First-principles data

Calculations on KRbSrZn2Se4 (Cm) with SevenNet-l3i5+D3(BJ) (machine-learned potential) yield a shear modulus (VRH average) of 13.07 GPa, a modulus of elasticity (Hill average) of 33.38 GPa, a Poisson's ratio from the Hill-averaged bulk and shear moduli of 0.277, a polycrystalline longitudinal sound velocity of 3.135 km/s, a polycrystalline transverse sound velocity of 1.742 km/s and a Debye characteristic temperature from elastic data of 189.7 K.